- Al3GaSb3Bi (space group Pmm2): DFT (PBEsol) atomic volume 29.8 Å^3/atom